{"formula": "rock-salt MgSe", "sg": "Fm-3m", "xc": "GGA-PBE", "remark": "without LO-TO splitting", "highest optical phonon frequency at Γ [cm⁻¹]": 174}
{"formula": "NbBiPb2O6", "sg": "I4/m", "xc": "SevenNet-l3i5 (machine-learned potential)", "remark": "without LO-TO splitting", "highest optical phonon frequency at Γ [cm⁻¹]": 713}
{"formula": "CuAl", "sg": "P4/mmm", "case": "uniaxial strain ε = -2.25% along [110]", "xc": "GGA-PBE", "remark": "without LO-TO splitting", "highest optical phonon frequency at Γ [cm⁻¹]": 259}
{"formula": "Se", "sg": "P3121", "case": "+3% (0001) biaxial strain, out-of-plane dimension fixed", "xc": "r²SCAN+rVV10", "remark": "without LO-TO splitting", "highest optical phonon frequency at Γ [cm⁻¹]": 239, "experimental value": "unstrained Se (trigonal, P3121): highest zone-centre phonon = 237 cm⁻¹ (A1 mode, Raman scattering)"}
{"formula": "AlGaAs2", "sg": "P3m1", "xc": "RPBE", "remark": "without LO-TO splitting", "highest optical phonon frequency at Γ [cm⁻¹]": 355}
{"formula": "Ga2PSb", "sg": "P3m1", "case": "constrained to the Ga2AsSb lattice", "xc": "PET-OMat-S (machine-learned potential)", "remark": "without LO-TO splitting", "highest optical phonon frequency at Γ [cm⁻¹]": 298}
{"formula": "In3GaAs2Bi2", "sg": "P-4m2", "case": "constrained to the In3GaAs2Sb2 lattice", "xc": "GGA-PBE", "remark": "without LO-TO splitting", "highest optical phonon frequency at Γ [cm⁻¹]": 203}
{"formula": "HfNbO4", "sg": "Cmmm", "xc": "PET-OMat-S (machine-learned potential)", "remark": "without LO-TO splitting", "highest optical phonon frequency at Γ [cm⁻¹]": 747}
{"formula": "Al3Cu2Co", "sg": "P4/mmm", "xc": "EAM (force field)", "remark": "doubtful: it relaxed to a cell whose proportions differ from the given one's by over 8%; without LO-TO splitting", "highest optical phonon frequency at Γ [cm⁻¹]": 286}
{"formula": "Sn2GeSi", "sg": "Cm", "xc": "PET-OMat-S (machine-learned potential)", "remark": "without LO-TO splitting", "highest optical phonon frequency at Γ [cm⁻¹]": 426}
{"formula": "BAlPSb", "sg": "P3m1", "xc": "GGA-PBEsol", "remark": "without LO-TO splitting", "highest optical phonon frequency at Γ [cm⁻¹]": 836}
{"formula": "YLuO3", "sg": "P3m1", "xc": "GGA-PBE", "remark": "without LO-TO splitting", "highest optical phonon frequency at Γ [cm⁻¹]": 503}